Calculated properties

When Li on Mg's site in MgO in Fm-3m (charge +1, spin 1, about Cs symmetry, nucleus: Li with 6 O at 1.96 to 2.31 Å, part of the defect, 2.31 Å from the atom with the most spin) is calculated with DD-PBE0 on HSE06 geometries (remark: HSE06, which gave the structure, may spread the hole too far), the isotropic ⁷Li hyperfine coupling a is -7.50 MHz, the axial ⁷Li hyperfine coupling b (A∥ = a + 2b) is 0.75 MHz, the quadrupole coupling eQVzz/h of ⁷Li is -0.10 MHz and the net spin on the atom (in its Voronoi cell) is -0.005 electrons.

We ran DD-PBE0 on HSE06 geometries on the Li_{Ga}-Mn_{Ga} complex in wurtzite gallium nitride (charge +1, spin 1/2, about Cs symmetry, nucleus: Li with 3 N at 1.93 to 2.11 Å, part of the defect, 3.01 Å from the atom with the most spin) (remark: the ground state is unsure; may not be the lowest state of this charge; may be spin-contaminated) and found that its isotropic ⁷Li hyperfine coupling a is 9.40 MHz, its axial ⁷Li hyperfine coupling b (A∥ = a + 2b) is -2.54 MHz, its quadrupole coupling eQVzz/h of ⁷Li is 0.34 MHz and its net spin on the atom (in its Voronoi cell) is -0.019 electrons.

When Li_{Ga} in zinc-blende gallium phosphide (charge -1, spin 1/2, about C3v symmetry, nucleus: Li with 4 P at 2.33 to 2.54 Å, part of the defect, 2.54 Å from the atom with the most spin) is calculated with DFT-HSE06, the isotropic ⁷Li hyperfine coupling a is -3.43 MHz, the axial ⁷Li hyperfine coupling b (A∥ = a + 2b) is 2.24 MHz, the quadrupole coupling eQVzz/h of ⁷Li is -0.18 MHz, the net spin on the atom (in its Voronoi cell) is 0.059 electrons and the net p spin on the atom (in its PAW sphere) is 0.004 electrons.

We ran DFT-HSE06 on B on Si's site next to interstitial Li in alpha-quartz SiO2 in P3221 (charge +1, spin 1/2, about C1 symmetry, nucleus: Li with 4 O at 1.90 to 2.07 Å, part of the defect, 1.9 Å from the atom with the most spin) and found that its isotropic ⁷Li hyperfine coupling a is -3.50 MHz, its axial ⁷Li hyperfine coupling b (A∥ = a + 2b) is 3.24 MHz, its quadrupole coupling eQVzz/h of ⁷Li is 0.14 MHz, its net spin on the atom (in its Voronoi cell) is 0.000 electrons and its net p spin on the atom (in its PAW sphere) is -0.001 electrons.